First-principles data

When ordered Zr0.5Hf0.5N in R-3m, no. 166 is calculated with PBEsol, the volume per atom is 11.6 Å^3/atom.
We ran SevenNet-0 (machine-learned potential) on MgTi2CSn in P4/mmm, no. 123 and found that its ω_max(Γ) of the simulation cell is 535.9 1/cm.
When BaRuAsO6 in P312, no. 149 is calculated with BLYP (remark: not the ground state), the mean density of states in a window of roughly ±0.2 eV centred on EF is 0.399 states/eV per atom, the spin polarization around the Fermi energy is 56.92 % and the largest on-site spin moment is 1.581 Bohr magnetons.
When Zn3S2Te in P3m1, no. 156 (-1% biaxial strain parallel to (0001)) is calculated with Stillinger-Weber (force field), the total energy per atom referenced to zero strain is 3.133 meV/atom and the avg. in-plane stress (+ = tension) is -2.222 GPa.